DFT results

DFT (PBEsol) gives Ta<sub>2</sub>NbFe<sub>9</sub> (space group R-3m, No. 166) a density of states N(E) averaged over approximately E<sub>F</sub> ± 0.4 eV of 1.216 states/eV per atom, a spin polarisation near the Fermi level of -9.27 % and a largest atomic spin magnetic moment of 1.542 μ_B.

hybrid DFT (HSE06) predicts that La<sub>4</sub>N<sub>2</sub>O<sub>3</sub> (space group C2/m, No. 12) has a minimum distance between any two atoms of 2.333 Å.

hybrid DFT (HSE06) predicts that a (001) film of NiGaO3 (about 9 Å thick ({0001} on the underlying hexagonal axes), with Sc for the outermost Ga) has a valence band maximum below the vacuum level of 7.74 eV.

DFT (PBEsol) gives ZrAgAl(11-20) surface (space group P6<sub>3</sub>/mmc, No. 194) (6.8 Å thick film) a density of states N(E) averaged over approximately E<sub>F</sub> ± 0.2 eV of 1.003 states/eV per atom.

hybrid DFT (HSE06) gives UBi<sub>2</sub>O<sub>6</sub>(11-20) surface (space group P-3m1, No. 164) (3.9 Å thick film) a surface energy σ of 0.24 J/m2.

TM predicts that ordered ZnW<sub>0.5</sub>Mo<sub>0.5</sub>N<sub>2</sub> (space group P-6m2, No. 187) (remark: doubtful: the gap is so narrow that the bands may be inverted) has an effective mass of electrons of 0.50 m_0.

r2SCAN+rVV10 gives a sheet of Pt2SSe3 (space group Pm) (2 layers) (remark: doubtful) a valence band maximum below the vacuum level of 5.68 eV.

r2SCAN+D3(BJ)-ATM+SOC predicts that a neutral vacant Ag site in HfPd<sub>2</sub>Ag (space group P4/mmm, No. 123) (32-atom supercell, referenced to the pure elements) (remark: doubtful: it includes the strain energy of another functional's geometry) has an E<sub>form</sub> of 1.18 eV.

DFT (r2SCAN) predicts that Co4PdPt5Ni2 (space group P1) has a density of states N(E) averaged over approximately E<sub>F</sub> ± 0.4 eV of 0.838 states/eV per atom, a spin polarisation near the Fermi level of -60.10 %, a largest atomic spin magnetic moment of 2.174 μ_B and an energy relative to the composition-weighted average of Co<sub>2</sub>Pd<sub>3</sub>Ni and Co<sub>2</sub>Pt<sub>3</sub>Ni in their Cm forms of -6.583 meV/atom.

DFT (PBEsol) gives Ba8Zn3HgAs2P6 (space group P1) a ΔE<sub>f</sub> of -0.89 eV atom⁻¹.

DFT (PBEsol) predicts that Mg substituting for Sc (8-fold site) in Sc4IrPt2Zn (space group R-3m) (1 in 16) has a substitutional energy of 0.55 eV.

DFT (PBEsol) gives CeTiGe(001) surface (space group I4/mmm, No. 139) (7.9 Å thick film) a vacuum work function of 2.45 eV.

PET-OMat-S (machine-learned potential) predicts that Cu<sub>2</sub>Rh<sub>2</sub>Al<sub>7</sub> (space group C2/m, No. 12) has a G<sub>H</sub> of 55.57 GPa, an isotropic Young's modulus in the Voigt–Reuss–Hill (VRH) scheme of 144.2 GPa, a frequency of the highest optical mode at Γ in the computed cell of 394.1 cm^-1, a ν (Hill average) of 0.297, a longitudinal acoustic velocity (polycrystalline average) of 5.954 km s⁻¹ and an isotropic aggregate V<sub>S</sub> of 3.198 km s⁻¹.

DFT (r2SCAN) predicts that the (010) surface of PtPd5 (space group C2/m) (16.5 Å film) has a density of states N(E) averaged over approximately E<sub>F</sub> ± 0.2 eV of 2.092 states/eV per atom.

SCAN+rVV10 gives Nb<sub>5</sub>S<sub>2</sub> (space group I4/mmm, No. 139) (remark: doubtful: it includes the strain energy of another functional's geometry) a ΔE<sub>f</sub> of -0.68 eV atom⁻¹.

hybrid DFT (HSE06) gives Hf<sub>2</sub>NiP(010) surface (space group P2<sub>1</sub>/m, No. 11) (3.6 Å thick film) a computed E<sub>gap</sub> of 0.00 eV.

HISS predicts that Rh<sub>8</sub>PbGe<sub>5</sub>Si<sub>2</sub> (space group P1, No. 1) (dopant pair: middle) has a density of states N(E) averaged over approximately E<sub>F</sub> ± 0.4 eV of 0.303 states/eV per atom.

SG4 predicts that Y<sub>4</sub>Ni<sub>2</sub>SnGe<sub>4</sub> (space group P-1, No. 2) has a density of states N(E) averaged over approximately E<sub>F</sub> ± 0.4 eV of 0.492 states/eV per atom.

DFT (r2SCAN) predicts that Sn at the Ge position in HfGe<sub>2</sub>SiO<sub>8</sub> (space group C2/m, No. 12) (1 in every 4 substituted) has a cell length a of 8.861 Å, a b lattice parameter of 5.975 Å, a length of lattice vector c of 4.528 Å, an average bond length at the dopant site (6 nearest neighbors) of 2.028 Å and a change in cell volume per atom of 3.483 %.

DFT (r2SCAN) predicts that CaAgSb(010) surface (space group Pnma, No. 62) (9.1 Å thick film) has a computed minimum direct energy gap of 0.697 eV.

r2SCAN+SOC predicts that Lu<sub>2</sub>TlF<sub>7</sub>(100) surface (space group Cmmm, No. 65) (10.3 Å thick film) (remark: doubtful: it includes the strain energy of another functional's geometry) has a surface energy σ of 0.51 J/m2.

hybrid DFT (HSE06) gives a neutral vacant Ti site (site 1 of 4) in ZrNbTi<sub>6</sub>Si<sub>8</sub> (space group P2/m, No. 10) (supercell size: 32 atoms) a density of states N(E) averaged over approximately E<sub>F</sub> ± 0.4 eV of 0.449 states/eV per atom.

hybrid DFT (HSE06) gives the (110) surface of Ti2MnIn (space group P4/mmm) (8.5 Å film) a computed E<sub>gap</sub> of 0.00 eV.

MACE-MPA-0 (machine-learned potential) gives NbPtSi(110) surface (space group Pnma, No. 62) (9.8 Å thick film) a surface energy σ of 2.04 J/m2.